First-principles data

tetragonal MoRuHfN$_3$ (I4mm, no. 107), at 8 GPa / GGA-PBEsol / unit-cell edge length a: 3.092 angstrom / lattice constant c: 12.92 angstrom / mass density: 11.23 g cm⁻³ / mean nearest-neighbor separation: 2.030 angstrom / smallest first-neighbour distance of molybdenum: 1.932 angstrom / longest Mo–X distance (X = first-shell neighbor): 1.932 angstrom
trigonal Ga$_2$PI (P3m1, no. 156) / MS2 (remark: doubtful) / electronic density of states near the Fermi level (within about 0.4 eV): 0.024 states/eV per atom
trigonal WTaSSe$_3$ (P3m1, no. 156) / rVV10 / calculated band gap E$_g$: 0.00 eV
orthorhombic Nb$_5$TaAs$_2$P$_4$ (Imm2, no. 44), +1% uniaxial strain along [001], other dimensions held / GGA-PBEsol / mean nearest-neighbor separation: 2.538 angstrom / smallest first-neighbour distance of tantalum: 2.530 angstrom / longest Ta–X distance (X = first-shell neighbor): 2.548 angstrom